When an oxygen vacancy close to the Ge(001)–GeO2 interface in structural model 2 (1.5 Å into the Ge from interface 1, total charge 0, reaction: Ge-Ge + H2 → Ge-H + H-Ge) is calculated with r²SCAN+rVV10 (remark: one path at one site in one model; the products have a lower arrangement; not checked against measurements), the energy change from the isolated neutral site and gaseous H2 to the final state is 1.10 eV.